First-principles data

Compound & Symmetry & Functional & Volume [Å³ per atom] \\
\hline
HfZr3O8 & P-1 & r2SCAN & 11.7 \\